| crystal | symmetry | theory | calculated energy gap [eV] |
|---|---|---|---|
| NaRhTeO6 | P-31c | r2SCAN | 0.00 |
| Tl3Np3TiS8 | R-3m | HSE06 | 0.22 |
| KEu2CuS6 | Fddd | HSE06 | 0.45 |
| K2AgF3 | Immm | HSE06 | 4.14 |
| Ba2La2NiW2O12 | R-3m | r2SCAN+U | 3.21 |
| CoSn(SO4)2 | P-1 | HSE06 | 4.73 |
| RbTl2CdCl5 | Immm | r2SCAN+rVV10 | 3.48 |
| NaAg2CuF6 | P2_1/c | r2SCAN+U | 0.53 |